At the r2SCAN meta-GGA level, Na6MgF8 in Fm-3m shows an effective mass of electrons of 0.60 m0.
According to r2SCAN+rVV10 shifted to the HSE06 gap, triclinic C10H11Br3N4NiO in P-1 has a long-wavelength refractive index of 1.79, an optical permittivity ε_opt of 3.19, a refractive index n (λ = 589 nm) of 1.83, an optical birefringence (λ → ∞) of 0.307, a Δn at 589 nm of 0.342 and a ν_d of 24.
At the r2SCAN+rVV10 level, monoclinic C18H8N4O2 in C2/m shows a Bader volume averaged over C sites of 8.9 Å^3, a Bader volume averaged over H sites of 5.6 Å^3, a Bader volume averaged over O sites of 17.9 Å^3 and a Bader volume averaged over N sites of 15.0 Å^3.
At the r2SCAN+U+rVV10 level, KCoIrCl6 in C2 shows an absolute value of eQV_zz/h at the cobalt nucleus of 88.3 MHz and a frequency of the uppermost Co NQR line of 18.9 MHz.
At the r2SCAN+rVV10 shifted to the HSE06 gap level, triclinic C6H13NO3 in P-1 shows a long-wavelength refractive index of 1.56, an optical permittivity ε_opt of 2.44, a refractive index n (λ = 589 nm) of 1.57, an optical birefringence (λ → ∞) of 0.082, a Δn at 589 nm of 0.088 and a ν_d of 69.
According to r2SCAN+rVV10, orthorhombic CsCoAmS3 in Cmcm has a ⟨q_Bader⟩(Cs) of 0.82 e, a ⟨q_Bader⟩(Co) of 0.80 e, a ⟨q_Bader⟩(Am) of 1.71 e and a ⟨q_Bader⟩(S) of -1.11 e.
According to r2SCAN meta-GGA, Tl2BaP4O12 in I-4 has an EFG V_zz (P) of -8.02 ×10²¹ V/m² and an asymmetry parameter η of the P EFG tensor of 0.62.
At the r2SCAN+rVV10 level, monoclinic Na2SiO2(OH)2·5H2O in P21 shows a nearest-neighbour bond length d(H–O) of 0.97 angstrom, a nearest-neighbour bond length d(Si–O) of 1.61 angstrom and a nearest-neighbour bond length d(Na–O) of 2.29 angstrom.
According to r2SCAN meta-GGA, BaSrF4 in R-3m has a calculated electronic band gap of 7.32 eV.
At the r2SCAN meta-GGA level, tetragonal MoZn in I4/mmm shows a minimum Mo–Mo interatomic distance of 2.65 angstrom and a minimum Zn–Zn interatomic distance of 2.66 angstrom.
At the r2SCAN meta-GGA level, tetragonal SrAl3Si in I4mm shows a Bader volume averaged over Sr sites of 19.2 Å^3, a Bader volume averaged over Al sites of 17.6 Å^3 and a Bader volume averaged over Si sites of 34.0 Å^3.
At the r2SCAN meta-GGA level, orthorhombic LaMgSi3 in Cmcm shows an imaginary dielectric function ε_2 (interband only) at 0.5 eV of 83, an imaginary dielectric function ε_2 (interband only) at 0.75 eV of 51, an imaginary dielectric function ε_2 (interband only) at 1 eV of 37, an imaginary dielectric function ε_2 (interband only) at 1.25 eV of 35, an imaginary dielectric function ε_2 (interband only) at 1.5 eV of 27 and an imaginary dielectric function ε_2 (interband only) at 2 eV of 15.
At the r2SCAN meta-GGA level, monoclinic K2Na2AcO4 in C2/m shows a nearest-neighbour bond length d(Na–O) of 2.30 angstrom, a nearest-neighbour bond length d(Ac–O) of 2.41 angstrom and a nearest-neighbour bond length d(K–O) of 2.74 angstrom.
According to HSE06 hybrid DFT, monoclinic CdBr in C2/m has a calculated direct gap E_g^dir of 3.05 eV and a bandgap calculated with spin–orbit coupling (SOC) of 2.91 eV.
According to r2SCAN meta-GGA, tetragonal KGa3 in I-4m2 has a ∂E_g/∂p of -26.4 meV/GPa, a calculated change in band gap per unit volumetric strain of 1.04 eV, a calculated change in the smallest direct energy gap per unit volumetric strain of 0.83 eV and a bulk modulus (K) of 39.3 GPa.
According to r2SCAN+U, monoclinic Ni4CoO8 in C2/m has a formation energy from the elements of -0.93 eV per atom.